crystal	system	method	remark	result
C2/c Bi2Ti4O11 (100)/R-3m SnSb2Te4 (0001)	-	r²SCAN+rVV10 with HSE06 band edges	-	valence band offset E_v(Bi2Ti4O11) − E_v(SnSb2Te4) -2.18 eV; conduction band offset E_c(Bi2Ti4O11) − E_c(SnSb2Te4) 1.16 eV
F-43m CdTe (100)/Fm-3m KBr (100)	-	r²SCAN+rVV10 with HSE06 band edges	-	valence band offset E_v(CdTe) − E_v(KBr) 2.51 eV; conduction band offset E_c(CdTe) − E_c(KBr) -1.71 eV
ReB2 on AlN(0001)	-	r²SCAN with HSE06 band edges	this method failed its lab check	Φ_Bn 1.51 eV; Φ_Bp 4.10 eV
R-3m Bi2Se3 (0001)/R-3c GaF3 (01-12)	-	r²SCAN+rVV10 with HSE06 band edges	-	valence band offset E_v(Bi2Se3) − E_v(GaF3) 7.14 eV
P63/mmc Ti2AlN (0001)/Fm-3m Pt (111) junction	-	r²SCAN+rVV10	-	ideal work of separation (W_sep) 6.59 J/m^2; minimum atom–atom distance between film and substrate 2.39 angstrom; work function of Ti2AlN minus that of Pt -0.93 eV
Al/InAs (100) stack	-	DFT (r2SCAN)	-	specific interfacial energy 0.75 J/m^2
Pb(001) on Sr-ended SrVO3(001) (cubic perovskite structure)	-	r²SCAN+rVV10	-	separation work 0.61 J/m^2; work of adhesion (lesser of the work of separation and twice the metal surface energy) 0.61 J/m^2; wetting angle 73 deg
F-43m VFeSb(110) on Pmc21 AlInN2(100) [wurtzite (11-20)]	-	r²SCAN+rVV10 with HSE06 band edges	-	valence band offset E_v(VFeSb) − E_v(AlInN2) 1.88 eV; conduction band offset E_c(VFeSb) − E_c(AlInN2) 0.81 eV
substitutional Pt on the Ni site at the NiSi(001)/Si(001) interface	1.12×10¹⁴ per cm²	hybrid DFT (HSE06)	an idealized interface; the same calculation in r2SCAN failed its lab check	change in n-type Schottky barrier height (doped − undoped) -0.01 eV
Na(110) on Ta2C(0001) (anti-CdI2 structure)	-	r²SCAN+rVV10	-	separation work 1.50 J/m^2; work of adhesion (lesser of the work of separation and twice the metal surface energy) 0.53 J/m^2; wetting angle 0 deg; interfacial distance 2.87 angstrom
a-Al2O3–crystalline CuMo interface, with 4.5 interfacial O atoms per nm²	-	DFT (r2SCAN)	a learned potential made the glass; this method failed its lab check	eWF 4.742 eV
interface of LaGaO3 with Pb0.5Sr0.5TiO3, coherently strained to (001)-oriented SrTiO3	-	a dielectric-dependent hybrid with spin–orbit coupling	this method failed a lab check: barrier for electrons	conduction band offset E_c(Pb0.5Sr0.5TiO3) − E_c(LaGaO3) -2.066 eV
Im-3m Ta (110) contact on P-3m1 Ge2Sb2Te5 (0001)	-	r²SCAN+rVV10 with HSE06 band edges	this method failed a lab check: a barrier's change between two metals on one substrate	Φ_Bn 0.11 eV; Φ_Bp 0.22 eV
Fm-3m NiSi2 (110)/F-43m BN (110) junction	-	r²SCAN+rVV10	this method failed a lab check: work of separation	ideal work of separation (W_sep) 0.85 J/m^2
CoSi2(111)/Si(111) interface (type A) with interstitial H	1.95×10¹⁴ per cm²	hybrid DFT (HSE06)	an idealized interface; the same calculation in r2SCAN failed its lab check	electron barrier height 0.36 eV; hole barrier height 0.80 eV
C2/m SrBi2O4 (100)/R-3m RbSmO2 (10-14)	-	r²SCAN+rVV10 with HSE06 band edges	4f levels left out	valence band offset E_v(SrBi2O4) − E_v(RbSmO2) -0.22 eV; conduction band offset E_c(SrBi2O4) − E_c(RbSmO2) -1.57 eV